We ran r2SCAN+rVV10 with HSE06 band edges on ZnRh2O4(100) contacted by TaN(10-10) [P-6m2] (remark: this method failed a lab check: a barrier's change between two metals on one substrate) and found that its electron barrier is 1.63 eV and its hole barrier is 1.30 eV.